barium europium zinc oxide BaEu$_{2}$ZnO$_{5}$ (space group Pnma, #62) / r2SCAN / average self-force constant of Ba 80 N/m / average self-force constant of Eu 218 N/m / average self-force constant of Zn 164 N/m / average self-force constant of O 121 N/m
magnesium cadmium telluride MgCdTe$_{2}$ (space group I-42d, #122) / r2SCAN+rVV10 / average self-force constant of Mg 81 N/m / average self-force constant of Cd 76 N/m / average self-force constant of Te 100 N/m
yttrium hafnium nitride YHf$_{3}$N$_{4}$ (space group P6$_{3}$/mmc, #194) / r2SCAN / average self-force constant of Y 227 N/m / average self-force constant of Hf 221 N/m / average self-force constant of N 194 N/m
Cs$_{2}$Sr$_{2}$(CO$_{3}$)$_{3}$ (space group I2$_{1}$3, #199) / r2SCAN / average self-force constant of Cs 48 N/m / average self-force constant of Sr 106 N/m / average self-force constant of C 886 N/m / average self-force constant of O 371 N/m